| compound | system | theory | remark | length of the Al–H bond [angstrom] | length of the Al–N bond [angstrom] | Al(adsorbate)-Ni(surface) bond distance [angstrom] | Al(adsorbate)-Si(surface) bond distance [angstrom] | vertical distance above the highest heavy atom of the adsorbate-free surface [angstrom] |
|---|---|---|---|---|---|---|---|---|
| clean NiSi(010) (Pnma setting, b the shortest axis) | Al atom (in C3H10AlN; bonded to H and N, and to Ni and Si of the surface) of reacted AlH3(NMe3) (split into C3H11AlN (on Ni and Si) and H (on Si)), adsorbed at an areal density of 0.89/nm² | r2SCAN+rVV10 | the thin slab distorts; the surface is metastable, as it has a lower form; other products may be lower | 1.80 | 2.06 | 2.35 | 2.41 | 1.2 |